At the RPA@r2SCAN on r2SCAN+rVV10 geometries level, GaN in the B4 (wurtzite) structure (stress-free, uniform polarization reversal through the layered hexagonal structure) (remark: not checked against measurements) shows a polarization switching barrier of 488.3 meV per formula unit.
At the rev-vdW-DF2 level, the reaction Ru(tmm)* → Ru(CH2C(CH)CH2)* + H* on Ru(0001) (tmm: trimethylenemethane) (remark: this method puts whole depositions too far uphill) shows a surface reaction energy ΔE, each adsorbate in its own cell of -0.40 eV.
According to r2SCAN+rVV10 on rescaled rev-vdW-DF2 geometries, Cl-doped W(110) (one substitutional dopant, site 4.4 Å below the surface) (remark: the same calculation in rev-vdW-DF2 missed its lab check on pure metals) has a Cl_W defect formation energy with chemical potentials fixed by gas-phase HCl minus ½ H2 for Cl and the elemental solid for W of 5.38 eV.
According to r2SCAN+rVV10, the removal of one surface atom as SiF(g) on Si(111), with one Cl on each top Si atom, after replacing 2.6 Cl per nm² by F (1.15 nm² cell) (remark: not checked against measurements; an upper bound) has a ΔE_rem (minimum over sites found, any ligands supplied by the surface) of 6.22 eV.
According to harmonic transition-state theory on r2SCAN+rVV10//rev-vdW-DF2, the surface reaction TiF4(ads) + AlH2(ads) → AlH2F(ads) + TiF3(ads) on Al-terminated Al3Ti(110) (remark: the same calculation in rev-vdW-DF2 missed its lab check on barriers; may include the slab's own magnetism; the saddle has no imaginary mode on a rigid slab) has a log10 of the reverse rate constant in s⁻¹ at 300 °C, per site at unit coverages of 10.4.
At the r2SCAN + transition-state theory with r2SCAN vibrations level, Al3Zr in I4/mmm (off-stoichiometric, +0.2 at.% Al, Strukturbericht D0_23) (remark: this method missed its lab check on diffusion in compounds; a lower path may exist) shows an activation energy for net-transport (non-tracer) diffusion of Zr in the basal plane at 300 °C of 3.60 eV, a base-10 logarithm of the in-plane (basal) diffusion coefficient of Zr for net transport rather than tracer motion, in cm²/s, at 100 °C of -50.9, a base-10 logarithm of the in-plane (basal) diffusion coefficient of Zr for net transport rather than tracer motion, in cm²/s, at 300 °C of -34.3, a base-10 logarithm of the in-plane (basal) diffusion coefficient of Zr for net transport rather than tracer motion, in cm²/s, at 400 °C of -29.6, a pre-exponential factor of the net-transport (non-tracer) diffusion coefficient of Zr in the basal plane of 0.002 cm²/s and a V_a of basal-plane D_Zr (net-transport diffusivity, not tracer) of 0.73 atomic volumes.
At the HSE06 hybrid DFT level, self-trapped holes (a peroxide at charge +2) in amorphous In-Ga-Zn oxide (In:Ga:Zn = 3:1:1) (on atoms within a few Å of an O site at the top of the valence band, originally bonded to Ga at 1.83 Å, Zn at 2.03 Å, In at 2.10 Å) (remark: a learned potential made the glass; not checked against measurements, and a related check on crystals missed; one site in one model) shows a (+2/0) level's depth below the conduction band minimum of 1.52 eV and a (+2/0) level relative to the valence band maximum of 0.70 eV.
At the r2SCAN+rVV10 level, one CH4 molecule in PSG with a 1:8 P:Si atomic ratio (modeled as Si32P4O74) (transition state with closest guest–host pair H···O at 2.08 Å, in one cell's bottleneck centred 2.08 Å from the nearest atom of the glass without the guest) (remark: the glass is a bond-switching model) shows a highest harmonic frequency of the guest (host atoms fixed) of 3320 cm^-1, a harmonic vibrational frequency of the guest's 2nd highest mode with the glass atoms frozen of 3210 cm^-1, a guest harm. vib. freq. (3rd highest, glass fixed) of 3150 cm^-1, a 4th highest guest harmonic frequency in the frozen-host approximation of 3040 cm^-1, a 5th highest guest harmonic frequency in the frozen-host approximation of 1590 cm^-1 and a 6th highest guest harmonic frequency in the frozen-host approximation of 1570 cm^-1.